Compound  Space group  System  Method  Calculated electronic band gap [eV]
CuNi3Al4  P4/mmm  -  optB88-vdW  0.0
GeBi2Te4  -  free-standing 2D crystal, both in-plane lattice constants changed by +2%  DFT (r2SCAN)  0.5
MnGa2S4  -  free-standing 2D crystal, both in-plane lattice constants changed by +1.5%  DFT (PBE)  0.0
hexagonal Hf6NiSb2  P-62m  -0.5% equibiaxial strain in (0001)  rSCAN  0.0